According to a learned potential, Reuss's bound at 300 K, on a structure that the potential relaxed and DFT didn't, LuIr$_{4}$B$_{4}$ (P4$_{2}$/n) has a MLIP-predicted bulk modulus (Reuss average) at room temperature of 269.4 GPa.